First-principles data

At the r²SCAN level, CaTiP2O8 (space group P-3m1, #164) shows a formation energy relative to the convex hull of 54 meV/atom, a cohesive energy E_c of 5.90 eV per atom and a crystal density of 3.14 g/cm^3.